At the HISS + transition-state theory with a kT/h prefactor level, a regular Si-O bond near the interface of SiO2 on Si(001) (0.7 Å into the amorphous SiO2 from interface 1, total charge 0, reaction: among the atoms of Si-O + H2O, a step that breaks O-H and forms Si-O and O-H) (remark: one path at one site in one model; a more direct path may be much lower; not checked against measurements) shows a log10(k_rev/s⁻¹) with zero-point energy correction at 125 °C of 9.7 and a log10(k_rev/s⁻¹) with zero-point energy correction at 400 °C of 11.2.

According to HISS + transition-state theory with a kT/h prefactor, Si DB with Si_2O backbonding near the interface of HfO2/SiO2/Si(001) (0.6 Å into the Si from interface 1, the upper (001) face of Si against SiO2, total charge +1, reaction: Si-H + H in a bond of the channel → bare Si + H2) (remark: one path at one site in one model; the same calculation in HSE06 missed its lab check) has a log10(k_rev/s⁻¹) with zero-point energy correction at 125 °C of 3.1 and a log10(k_rev/s⁻¹) with zero-point energy correction at 400 °C of 7.3.

According to RPBE + transition-state theory with a kT/h prefactor, an O vacancy near the interface of amorphous Al2O3 on bixbyite In2O3(001) (7.3 Å into the bixbyite In2O3 from interface 1, total charge 0, reaction: the O vacancy + H2 → 2 H on its cations) (remark: one path at one site in one model; an end point may not be fully relaxed; may include a change elsewhere in the stack; not checked against measurements) has a log10(k_rev/s⁻¹) with zero-point energy correction at 125 °C of -0.5 and a log10(k_rev/s⁻¹) with zero-point energy correction at 400 °C of 5.2.

At the HISS + transition-state theory with a kT/h prefactor level, regular Hf–O bond near the interface between amorphous InGa3Zn2O8 and amorphous HfO2 on top of it (3.0 Å into the amorphous HfO2 from interface 1, total charge 0, reaction: Hf-O + H2O → Hf-OH + H-O) (remark: one path at one site in one model; a route with other bond changes is lower; an end point may not be fully relaxed; may include a change elsewhere in the stack; the products have a lower arrangement; not checked against measurements) shows a log10(k_rev/s⁻¹) with zero-point energy correction at 125 °C of 3.8 and a log10(k_rev/s⁻¹) with zero-point energy correction at 400 °C of 7.8.

According to HISS + transition-state theory with a kT/h prefactor, oxygen vacancy near the a-HfO2/a-InGaZn4O7 interface (1.8 Å into the amorphous InGaZn4O7 from interface 1, total charge +2, reaction: H in the O vacancy + H on a nearby anion → the vacancy + H2) (remark: one path at one site in one model; not checked against measurements) has a log10(k_rev/s⁻¹) with zero-point energy correction at 125 °C of 10.3 and a log10(k_rev/s⁻¹) with zero-point energy correction at 400 °C of 11.6.

According to r2SCAN+rVV10 + transition-state theory with a kT/h prefactor, an N-Si2Al dangling bond near the polar Al0.25Ga0.75N/Si3N4 interfaces (1.2 Å into the amorphous Si3N4 from interface 1, the metal face, (0001), of Al0.25Ga0.75N against Si3N4, total charge 0, reaction: N• + H2 → N-H + H) (remark: one path at one site in one model; the released atom ends up bonded, not free; an end point may not be fully relaxed; not checked against measurements) has a log10(k_rev/s⁻¹) with zero-point energy correction at 125 °C of 7.0 and a log10(k_rev/s⁻¹) with zero-point energy correction at 400 °C of 9.6.

At the r2SCAN + transition-state theory with a kT/h prefactor level, a Si dangling bond (backed by three Si) near the interface of SiO2 on Si0.75Ge0.25(001) strained to Si (0.8 Å into the Si0.75Ge0.25 from interface 2, total charge 0, reaction: Si• + H2O → Si-OH + H) (remark: one path at one site in one model; the bonds that change differ from those named; the released atom ends up bonded, not free; not checked against measurements) shows a log10(k_rev/s⁻¹) with zero-point energy correction at 125 °C of 1.8 and a log10(k_rev/s⁻¹) with zero-point energy correction at 400 °C of 6.6.

According to r2SCAN+rVV10 + transition-state theory with a kT/h prefactor, regular Si–O bond near the interface between amorphous InGaZnO4 and amorphous SiO2 on top of it (0.1 Å into the amorphous InGaZnO4 from interface 2, total charge 0, reaction: Si-O + H2O → Si-OH + H-O) (remark: one path at one site in one model; the products have a lower arrangement; not checked against measurements) has a log10(k_rev/s⁻¹) with zero-point energy correction at 125 °C of 1.1 and a log10(k_rev/s⁻¹) with zero-point energy correction at 400 °C of 6.2.

According to HISS + transition-state theory with a kT/h prefactor, a Si dangling bond with threefold C back-bonding near the nitrided SiO2/4H-SiC interfaces on the polar c-plane faces (0.7 Å into the 4H-SiC from interface 1, the Si face, (0001), of 4H-SiC against nitrided SiO2, total charge 0, reaction: Si• + HF → Si-F + H) (remark: one path at one site in one model; the products have a lower arrangement; not checked against measurements) has a log10(k_rev/s⁻¹) with zero-point energy correction at 125 °C of -2.2 and a log10(k_rev/s⁻¹) with zero-point energy correction at 400 °C of 4.2.

According to r2SCAN + transition-state theory with a kT/h prefactor, a Ge DB backed by three Ge atoms near the Ge(001)/GeO2 interface (1.5 Å into the Ge from interface 2, total charge 0, reaction: Ge-H → bare Ge + H in a nearby bond) (remark: one path at one site in one model; may include a change elsewhere in the stack; more than one step, with one saddle converged; the products have a lower arrangement; not checked against measurements) has a log10(k_rev/s⁻¹) with zero-point energy correction at 125 °C of 6.6 and a log10(k_rev/s⁻¹) with zero-point energy correction at 400 °C of 9.4.

According to HSE06 + transition-state theory with a kT/h prefactor, an N dangling bond bonded to two Si, close to the interface of Si2N2O on (001) Si (4.6 Å into the amorphous Si2N2O from interface 1, total charge 0, reaction: N• + H2 → N-H + H) (remark: one path at one site in one model; not checked against measurements) has a log10(k_rev/s⁻¹) with zero-point energy correction at 125 °C of 7.2 and a log10(k_rev/s⁻¹) with zero-point energy correction at 400 °C of 9.8.

At the HSE06 + transition-state theory with a kT/h prefactor level, oxygen vacancy near the a-Al2O3/a-In3GaZn2O8 interface (1.4 Å into the amorphous Al2O3 from interface 2, total charge 0, reaction: the O vacancy + H2 → 2 H on its cations) (remark: one path at one site in one model; not checked against measurements) shows a log10(k_rev/s⁻¹) with zero-point energy correction at 125 °C of -14.7 and a log10(k_rev/s⁻¹) with zero-point energy correction at 400 °C of -3.2.